Computed values

CsAgMgTe2 [I-4m2], +3% uniaxial strain along [100] by DFT-PBEsol → lowest optical phonon frequency at Γ (imaginary shown as negative) 42.02 cm⁻¹, one-third of the trace of the high-frequency dielectric tensor 6.319, long-wavelength refractive index n_∞ averaged over polarisation directions 2.514
LaAgPt₂In₂ [No. 66] by DFT-r2SCAN → lowest optical phonon frequency at Γ (imaginary shown as negative) -59.42 cm⁻¹
ScVN₂ [No. 166], keeping the ScTiN₂ lattice by DFT-r2SCAN → lowest optical phonon frequency at Γ (imaginary shown as negative) 176.3 cm⁻¹
ScSbSe₃ [No. 11] by rVV10 → lowest optical phonon frequency at Γ (imaginary shown as negative) 48.67 cm⁻¹
NaK3ZrSe4 [P-43m] by DFT-r2SCAN → lowest optical phonon frequency at Γ (imaginary shown as negative) -64.55 cm⁻¹, one-third of the trace of the high-frequency dielectric tensor 2.583, long-wavelength refractive index n_∞ averaged over polarisation directions 1.607, refractive index difference n_e − n_o 0.000
Sn₃SSe₂ [No. 15], keeping the Pb₃SSe₂ lattice by PET-OMat-S (machine-learned potential) → lowest optical phonon frequency at Γ (imaginary shown as negative) -80.70 cm⁻¹
Hf₂GaBi₃ [No. 115], ε_biax = -4.5% in the (001) plane, all other strains zero by DFT-PBEsol → lowest optical phonon frequency at Γ (imaginary shown as negative) 70.95 cm⁻¹
ε-Cu3Sn [Pmmn] by PET-OMAD-S (machine-learned potential) → lowest optical phonon frequency at Γ (imaginary shown as negative) 40.11 cm⁻¹
Cd₅S₂SeTe₂ [No. 119] by PET-OMat-S+D3(BJ) (machine-learned potential) → lowest optical phonon frequency at Γ (imaginary shown as negative) 27.08 cm⁻¹, average κ_L at room temperature 2.485 W/m·K, 300 K lattice thermal conductivity (LTC) transverse to the c axis 2.919 W/m·K, κ_l,avg (300 K, no isotope scattering) 2.514 W/m·K
rhombohedral graphite (C) [R-3m], at 4.5 GPa by rev-vdW-DF2 → lowest optical phonon frequency at Γ (imaginary shown as negative) 843.0 cm⁻¹
InGa₅NPBi₄ [No. 25] by DFT-PBEsol → lowest optical phonon frequency at Γ (imaginary shown as negative) 27.80 cm⁻¹
Ba₁₀CaLa [No. 139] by DFT-PBEsol → lowest optical phonon frequency at Γ (imaginary shown as negative) 28.36 cm⁻¹
ZrHfGa6 [P4/mmm] by DFT-PBEsol → lowest optical phonon frequency at Γ (imaginary shown as negative) 72.22 cm⁻¹, phonon-induced electrical resistivity parallel to the basal plane at room temperature 12.33 micro-ohm cm, c-axis ρ_e-ph at room temperature 12.32 micro-ohm cm, electron-phonon coupling constant λ 0.586, electron mean free path at room temperature 7.553 nm
silicon dioxide [No. 14] by DFT-r2SCAN → lowest optical phonon frequency at Γ (imaginary shown as negative) 27.02 cm⁻¹, one-third of the trace of the high-frequency dielectric tensor 2.200, long-wavelength refractive index n_∞ averaged over polarisation directions 1.483 [lab value: SiO2 (amorphous): electronic permittivity = 2.13 (293 K, square of refractive index); SiO2 (quartz, P3121): refractive index = 1.55 (rounded)]
MgNi₃S₄ [No. 215], keeping the MnNi₃S₄ lattice by DFT-r2SCAN → lowest optical phonon frequency at Γ (imaginary shown as negative) 100.9 cm⁻¹
CdSn₂O₅ [No. 63] by DFT-r2SCAN → lowest optical phonon frequency at Γ (imaginary shown as negative) 66.80 cm⁻¹
Si₃C [No. 164], uniaxial [112̄0] strain of +1% by DFT-r2SCAN → lowest optical phonon frequency at Γ (imaginary shown as negative) 97.97 cm⁻¹
Sn4STe3 [R-3m] by N12 → lowest optical phonon frequency at Γ (imaginary shown as negative) -61.79 cm⁻¹
Sn₃Si₆C [No. 44], ε_biax = +3% in the (001) plane, all other strains zero by DFT-r2SCAN → lowest optical phonon frequency at Γ (imaginary shown as negative) -169.2 cm⁻¹
Pt3Al [Pm-3m] by DFT (LDA) → lowest optical phonon frequency at Γ (imaginary shown as negative) 106.4 cm⁻¹
SrSn₅Te₆ [No. 12] by DFT-PBEsol → lowest optical phonon frequency at Γ (imaginary shown as negative) 36.69 cm⁻¹
Cs₂Li₄PSb [No. 25] by HSEsol+SOC → lowest optical phonon frequency at Γ (imaginary shown as negative) 28.69 cm⁻¹
iron tetranitride [No. 2], (001)-plane biaxial strain: -2% by DFT-r2SCAN → lowest optical phonon frequency at Γ (imaginary shown as negative) 334.5 cm⁻¹
Sn₃S₂Se₂Te₂ [No. 156], keeping the Pt₃S₂Se₂Te₂ lattice by rVV10 → lowest optical phonon frequency at Γ (imaginary shown as negative) 38.86 cm⁻¹